WC run on (110) Ni1 Ru2 Sc3 surface (P4/mmm, tetragonal), d_slab = 9.0 Å (remark: doubtful: it includes the strain energy of another functional's geometry) finished: E_surf = 2.11 J/m2
N12 run on (100) In1 La2 Zn2 surface (P4/mbm, tetragonal), d_slab = 7.2 Å (remark: doubtful: it includes the strain energy of another functional's geometry) finished: E_surf = 1.03 J/m2
SevenNet-0 (machine-learned potential) run on (11-20) C2 Sb1 Si1 Ti4 surface (P-6m2, hexagonal), d_slab = 7.8 Å finished: E_surf = 1.64 J/m2
rev-vdW-DF2 run on RuO2 (C2/m), (100) surface, 20.7 Å film (remark: doubtful: it includes the strain energy of another functional's geometry) finished: E_surf = 1.31 J/m2